Computed values

Formula	Case	Method	Remark	Result
Mo bicrystal (bcc) with O interstitial at its asymmetric Σ27 (1 -4 1)/(-11 -4 5) boundary, 35.4°	site ranked 2 of 87 from the most stable by a learned potential, 0.79 solute atoms per nm²	LAK + Landauer transport	the same calculation in r2SCAN missed its lab check on pure metals' clean boundaries; the solute changed the boundary's structure	specific resistance added to the clean boundary's 0.050 fΩ m²; specific resistance 1.05 fΩ m²; mean electron reflection probability (incident from the (1 -4 1) grain) 55.6 %; mean electron reflection probability (incident from the (-11 -4 5) grain) 54.8 %; Landauer conductance per area 0.5270 ×10¹⁵ S/m²
Σ5 (310)[001] symmetric tilt grain boundary of Cu3Au-type Al₃Sc with substitutional Cl on Sc sites	1.89 solute atoms per nm²	PBEsol + Landauer transport	the same calculation in r2SCAN missed its lab check on pure metals' clean boundaries; may not be converged	specific resistance added to the clean boundary's 0.3 fΩ m²; specific resistance 2.06 fΩ m²; mean electron reflection probability 54.5 %; Landauer conductance per area 0.2642 ×10¹⁵ S/m²